Simulation summary

Q: What does r2SCAN+rVV10 give for the reaction O-H* + HfCl4 → O-HfCl3* + HCl at a full inhibitor layer of butylphosphonic acid (bound by BuPO3H2 + OH* → PC4H10O3* + H2O; 3.4 per nm²) on amorphous SiO<sub>2</sub> surface bearing 4.1 OH groups per nm² (1.45 nm² of surface per supercell) (remark: an unconfirmed saddle; one patch of a glass that a learned potential made; the slab has a lower form)?
A: The H–Cl distance between the reacting atoms in the transition state is 1.38 angstrom, the Hf–O distance between the reacting atoms in the transition state is 2.27 angstrom, the O–H distance between the reacting atoms in the transition state is 1.59 angstrom and the Hf–Cl distance between the reacting atoms in the transition state is 2.62 angstrom.

Task: estimate the r2SCAN+rVV10 result for the reaction O-H* + MoO2Cl2 → O-MoO2Cl* + HCl at a full inhibitor layer of bis(dimethylamino)dimethylsilane (bound by SiMe2(NMe2)2 + H* → SiC4H12N* + C2H7N; 1.8 per nm²) on amorphous Al2O3 with 7.2 OH per nm² (1.11 nm² cell) (remark: one patch of a glass that a learned potential made; the slab has a lower form).
Answer: H–Cl distance between the reacting atoms in the transition state 1.47 angstrom, Mo–O distance between the reacting atoms in the transition state 1.90 angstrom, O–H distance between the reacting atoms in the transition state 1.29 angstrom and Mo–Cl distance between the reacting atoms in the transition state 3.05 angstrom